Simulation summary

## NbV2W3Mo6 (space group Cmmm), (010)-oriented surface, 9.4 Å film
DFT-r2SCAN results
electronic density of states near the Fermi level (within about 0.2 eV): 0.881 states/eV per atom

## Y4SiGeS2 (space group I-4m2)
DFT-r2SCAN results
electronic density of states near the Fermi level (within about 0.2 eV): 0.157 states/eV per atom

## Ba2Cu2BiS5 (space group C2/m)
r2SCAN+D3(BJ)-ATM results
electronic density of states near the Fermi level (within about 0.2 eV): 0.490 states/eV per atom

## Ti5Ru4Rh (space group P4/mmm), (110)-oriented surface, 8.6 Å film
r2SCAN+SOC results
electronic density of states near the Fermi level (within about 0.2 eV): 0.653 states/eV per atom

## ZrAuIn, thin (10-10)-oriented layer, about 12 Å thick (on the ordered crystal's own axes), with Ag for the outermost Au
optB88-vdW results
electronic density of states near the Fermi level (within about 0.2 eV): 0.810 states/eV per atom

## HfZrN2 (space group P6_3/mmc), (11-20)-oriented surface, 4.8 Å film
DFT-PBEsol results
electronic density of states near the Fermi level (within about 0.2 eV): 0.563 states/eV per atom

## NbNiSi (space group Pnma), (001)-oriented surface, 3.5 Å film
DFT-PBEsol results
electronic density of states near the Fermi level (within about 0.2 eV): 0.828 states/eV per atom

## CsCl-type thorium monoselenide, (110)-oriented surface, 20.4 Å film
DFT-PBEsol results
electronic density of states near the Fermi level (within about 0.2 eV): 0.894 states/eV per atom

## Fe3As (space group P63/mmc), (0001) surface, 4.2 Å film
r2SCAN+rVV10 results
electronic density of states near the Fermi level (within about 0.2 eV): 1.044 states/eV per atom
near-E_F spin polarization: -68.50 %
largest atomic spin magnetic moment: 3.018 μB

## Sc6BiSe3 (space group P2_1/m), (100)-oriented surface, 10.0 Å film
DFT-HSE06 results
electronic density of states near the Fermi level (within about 0.2 eV): 0.484 states/eV per atom

## Pt2AuSn4, thin (0001)-oriented layer, about 9 Å thick (on the ordered crystal's own axes), with Si for the outermost Sn
DFT-HSE06 results
remark: doubtful
electronic density of states near the Fermi level (within about 0.2 eV): 0.447 states/eV per atom

## Sc6Sn2Si (space group P-62m), (10-10)-oriented surface, 6.6 Å film
DFT (LDA) results
electronic density of states near the Fermi level (within about 0.2 eV): 1.761 states/eV per atom

## Hf2CrIn (space group P4/mmm), (110)-oriented surface, 11.5 Å film
DFT-r2SCAN results
electronic density of states near the Fermi level (within about 0.2 eV): 0.587 states/eV per atom
near-E_F spin polarization: -31.44 %
largest atomic spin magnetic moment: 3.433 μB

## WMn2Ga (space group Fm-3m), (110) surface, 8.3 Å film
DFT (LDA) results
electronic density of states near the Fermi level (within about 0.2 eV): 0.831 states/eV per atom
near-E_F spin polarization: -24.51 %
largest atomic spin magnetic moment: 1.738 μB

## BaAg2In2 (space group P4/nmm), (100)-oriented surface, 9.5 Å film
DFT-PBEsol results
electronic density of states near the Fermi level (within about 0.2 eV): 0.747 states/eV per atom

## NbPd (space group C2/m)
DFT-PBEsol results
electronic density of states near the Fermi level (within about 0.2 eV): 0.850 states/eV per atom
average electron speed at the Fermi level: 3.898 10⁵ m/s
G_VRH: 53.18 GPa
Hill-averaged Young's modulus: 146.7 GPa
VRH Poisson's ratio: 0.379
polycrystalline longitudinal sound velocity: 5.138 km/s

## Hf3ZrC2N2 (space group R3m)
HLE17 results
electronic density of states near the Fermi level (within about 0.2 eV): 0.249 states/eV per atom

## Ni2Au3CuSn6 (space group P-31m), (11-20) surface, 7.2 Å film
HSE12 results
electronic density of states near the Fermi level (within about 0.2 eV): 0.383 states/eV per atom

## Co5Se8 (space group F-43m), (001)-oriented surface, 9.7 Å film
r2SCAN-L results
electronic density of states near the Fermi level (within about 0.2 eV): 0.615 states/eV per atom

## Mg2FeGa3 (space group Cmcm), (110)-oriented surface, 9.0 Å film
DFT-PBEsol results
electronic density of states near the Fermi level (within about 0.2 eV): 0.439 states/eV per atom
near-E_F spin polarization: -19.22 %
largest atomic spin magnetic moment: 1.764 μB

## Hf2Si (space group P-62m), (10-10) surface, 6.3 Å film
DFT-HSE06 results
electronic density of states near the Fermi level (within about 0.2 eV): 0.904 states/eV per atom

## Sr2P (space group R-3m)
DFT-r2SCAN results
electronic density of states near the Fermi level (within about 0.2 eV): 0.446 states/eV per atom
average electron speed at the Fermi level: 3.935 10⁵ m/s

## HfZrNb2Si2 (space group I4mm)
DFT (LDA) results
electronic density of states near the Fermi level (within about 0.2 eV): 0.475 states/eV per atom

## VMo2B2 (space group P4/mbm), (101) surface, 5.5 Å film
DFT-PBEsol results
electronic density of states near the Fermi level (within about 0.2 eV): 0.582 states/eV per atom